Calculations on CsRbAu2F8 (space group Imm2) with PBEsol (remark: doubtful: two programs disagree under PBEsol) yield a calculated bandgap energy of 2.52 eV.
Calculations on SC16 GaAs (uniaxially strained by +3% along [001], zero transverse strain) with PBEsol yield a calculated bandgap energy of 0.00 eV. As measured, unstrained GaAs (zincblende, F-43m) has a band gap of 1.43 eV.
With PBE0, we obtain for In2Ga3P4Sb (space group R3m) a calculated bandgap energy of 1.01 eV.
With PBEsol, we obtain for LaCeY6Ag4 (space group I4/mmm) a calculated bandgap energy of 0.00 eV.
With vdW-DF-cx, we obtain for sphalerite-type CdTe ((110) biaxial strain, ε = +1%) a calculated bandgap energy of 0.48 eV. In the lab, unstrained CdTe (cubic, F-43m) shows a band gap of 1.44 eV (direct).
With HSE03, we obtain for PdRh3 (space group P-6m2) a calculated bandgap energy of 0.00 eV.
With HSE06, we obtain for Mg2YPt2 (space group I4/mmm) a calculated bandgap energy of 0.00 eV.
Calculations on NaHS (space group I4/m) ((001) biaxial strain, ε = +2.4%) with PBE0 yield a calculated bandgap energy of 4.59 eV.
With HSE06, we obtain for InGa5P6 (space group P-4m2) (on the lattice of InGa5As6) a calculated bandgap energy of 1.49 eV.
With LDA, we obtain for Cu2Zn4AlSi (space group P-6m2) (using the Pt2Zn4AlSi cell parameters) a calculated bandgap energy of 0.00 eV.
Calculations on HgZn3STe3 (space group R3m) (using the HgCd3STe3 cell parameters) with HSE06 yield a calculated bandgap energy of 0.32 eV.
With r2SCAN-L, we obtain for Zn5STe4 (space group R3m) a calculated bandgap energy of 0.80 eV.
With HISS, we obtain for antiperovskite La3AlC a calculated bandgap energy of 0.00 eV.
With DD-RSH-CAM, we obtain for CsK2I3 (space group P-3m1) a calculated bandgap energy of 6.41 eV.
Calculations on K2H6GeO6 (space group R-3) with r2SCAN0 yield a calculated bandgap energy of 7.35 eV.
Calculations on Na2AgCuSe2 (space group P-6m2) with r²SCAN yield a calculated bandgap energy of 0.16 eV.